Q: What does PBEsol ΔSCF on r2SCAN+rVV10 geometries give for an O atom (in CO2; bonded to C) of reacted CO2 (turned into C2H3O2 (with CH3 from the slab, on Si)) on α-cristobalite SiO₂(101) with OSiMe3 and OH coverages of 2.4 and 2.4 nm⁻² (coverage 0.61 per nm²) (remark: its lab check passed, but had no case like this; one of several forms of this termination; other products may be lower)?
A: The O 1s core ionization energy (relative to the vacuum level of the surface with no adsorbate, calibrated using one experimental peak) is 537.10 eV and the O 1s chemical shift referenced to the substrate's own O 1s line is -0.12 eV.

Q: What does r2SCAN with HSE06 band edges give for Pt_{Ga} in ZnInGaO₄ (No. 160)?
A: The E_ZPL (electron capture, initial charge +1) is 1.89 eV, the lattice reorganization energy λ (e⁻ capture, initial q = +1) is 0.99 eV, the average phonon energy for electron capture in charge state +1 is 60 meV, the lower-bound estimate of the Huang–Rhys parameter S for electron trapping in charge state +1 is 16.6, the classical activation energy for non-radiative electron capture by a centre of charge +1 is 0.21 eV and the FWHM at 300 K of the luminescence from electron capture by a centre of charge +1 is 0.63 eV.

Q: What does r2SCAN+rVV10 give for the reaction aniline → NHPh* + H* (by N-H scission, opening one of the surface's Si-Si bonds) on Si(100)-(2×1):NH₂,H (one pair per dimer, NH₂ confined to one side of the dimer row) (1.18 nm² cell) (remark: not checked against measurements)?
A: The ΔE_rxn (separated reactants → adsorbed products) is -0.68 eV.

Task: estimate the ωB97M-V//r2SCAN+rVV10 result for the reaction O-H* + HfCl4 → O-HfCl3* + HCl at a full inhibitor layer of 2,2,6,6-tetramethyl-3,5-heptanedione (enol) (bound by Hthd + OH* → C11H19O2* + H2O; 1.7 per nm²), less one molecule per cell, on amorphous HfO₂ film surface with an areal OH density of 6.7/nm² (1.19 nm² cell) (remark: not checked against measurements; one patch of a glass that a learned potential made).
Answer: overall reaction energy, separated reactants to separated products -1.68 eV

Q: What does r2SCAN+rVV10 give for monoclinic (P21/c) ZrO2 with Si on 12.5% of the cation sites, with the dopants filling adjacent cation planes in turn, normal to the polar phase's c axis (stress-free, Zr28Si4O64 cell) (remark: the monoclinic phase is strongly distorted)?
A: The effective coordination number around Si is 4.9, the average first-shell bond length of Si is 1.744 Å, the effective coordination number around Zr is 6.3, the average first-shell bond length of Zr is 2.122 Å, the effective coordination number around O is 2.8 and the average first-shell bond length of O is 2.037 Å.

Task: estimate the harmonic transition-state theory on r2SCAN+rVV10//rev-vdW-DF2 result for CH₃NH₂(ads) → CH₃(ads) + NH₂(ads) on Ru(101̄5) (remark: the same calculation in rev-vdW-DF2 missed its lab check on barriers).
Answer: log10 of the forward rate constant in s⁻¹ at 200 °C -4.8, log10 of the forward rate constant in s⁻¹ at 300 °C -1.6, log10 of the forward rate constant in s⁻¹ at 400 °C 0.6, log₁₀(k_−1/s⁻¹), reverse step, per site with θ = 1 for each reacting adsorbate, T = 300 °C -11.9 and log₁₀ of the surface reaction probability per collision from the gas phase at 300 °C -3.4